Simulation summary

Within hybrid DFT (HSE06), PdSe2 (Pa-3) is found to have a DOS within ~0.4 eV of EF of 0.466 states/eV per atom.
Hf1 Nb3 O8 (Pmmm) (using the Nb3VO8 cell parameters) was studied in DFT (LDA), where its DOS within ~0.4 eV of EF equals 0.468 states/eV per atom.
Co4 Cu1 Ni1 W2 (P4/nmm) was studied in DFT (PBEsol), where its DOS within ~0.4 eV of EF equals 0.927 states/eV per atom.
NbMoCu2Al4 (C222) was studied in r²SCAN+SOC, where its DOS within ~0.4 eV of EF equals 0.573 states/eV per atom and its energy relative to the ordered P-4m2 structure equals -3.295 meV atom⁻¹.